Computed values

amorphous In-Ga-Zn oxide (In:Ga:Zn = 2:3:1), Ga atom (bonded to 4 O; 2.47 Å from the defect) at an O vacancy holding two H (charge +2; as one H on metal and a hydroxyl; the missing O was bonded to 1 In and 2 Ga; nearest metals Ga at 1.8 Å, In at 2.2 Å, Ga at 2.5 Å, Ga at 3.4 Å and Ga at 3.8 Å)
functional: LAK on r2SCAN geometries
remark: such values missed their lab check; a learned potential made the glass
⁷¹Ga C_Q: 24.4 MHz

a 2-atom Nb cluster on bare β-Si3N4(0001), unreacted with the surface
functional: r2SCAN+rVV10
remark: this method missed its lab check; an atom lies within the surface; the surface is metastable, as it has a lower form; the flat form isn't level
total energy difference, heaped or upright configuration minus flat-lying configuration: -0.18 eV